Simulation summary

Formula  Symmetry  System  Theory  Remark  Result  experiment
Bi2Sb4Te9  P3m1  neutral Te vacancy (site 3 of 9), 45-atom cell  r2SCAN+D3(BJ)  -  calculated widest gap near the Fermi level 0.586 eV; calculated gap between filled and empty levels 0.586 eV  -
PbCl2-type europium(II) chloride  -  neutral native chlorine interstitial (Cl(i)), 24-atom simulation cell  HSE06  doubtful: the cells may differ in a second way, such as a distortion that only some of them made, so their differences needn't come from the stated change  calculated widest gap near the Fermi level 3.337 eV; calculated gap between filled and empty levels 0.097 eV  -
B6P5As  Cm  neutral P vacancy (site 1 of 5), 24-atom cell  mBEEF  doubtful: the cell, or its vacuum, may be too small for this result  calculated widest gap near the Fermi level 1.096 eV; calculated gap between filled and empty levels 1.096 eV  -
selenium monosulfide (SeS)  P212121  substitutional antimony impurity at the sulfur site (Sb(S)) (site 2 of 2), 1 out of 16  DD-r2SCANH  doubtful  calculated widest gap near the Fermi level 0.970 eV  -
open-framework silicon (Si24)  Cmcm  tellurium substitutional (Te(Si)) (site 2 of 3), 1 out of 36  TPSSh  doubtful  calculated widest gap near the Fermi level 0.513 eV; calculated gap between filled and empty levels 0.000 eV; net spin moment of the cell 0.000 μB  undoped Si (Si24, orthorhombic, Cmcm): band gap = 1.3 eV (direct, approximate value)
CuAlSSe  I212121  substitutional tin impurity at the aluminum site (Sn(Al)), 1 out of 8  HSE06  doubtful  calculated widest gap near the Fermi level 1.008 eV  -
Zn2Si3O8  C2/m  -  HSE06  -  calculated widest gap near the Fermi level 5.348 eV; calculated gap between filled and empty levels 5.348 eV  -
CaH4SeO6  C2/c  neutral oxygen monovacancy (V(O)) (next to 1 Se), 24-atom simulation cell  PBEsol+SOC  -  calculated widest gap near the Fermi level 3.882 eV; calculated gap between filled and empty levels 3.882 eV  -